crystal, symmetry, functional, calculated energy of the lowest unoccupied state relative to the highest occupied state [eV]
Sn₃Ge₃Si₂, Pm, DFT (PBEsol), 0.000